When the reaction O-WF5* + H → O-WF4* + HF (ligand's removal by a hydrogen atom; following O-H* + WF6 → O-WF5* + HF; the grafted W is bonded to one O of the surface) on α-cristobalite SiO2(101) at a hydroxyl coverage of 4.9 nm⁻² (one OH per silanol Si) (1.63 nm² supercell) is calculated with rev-vdW-DF2//r²SCAN+rVV10 (remark: not checked against measurements), the activation barrier (from the adsorbed state) is 0.25 eV, the transition-state energy (relative to the separated reactants) is 0.21 eV and the reverse barrier (from the adsorbed products) is 1.19 eV.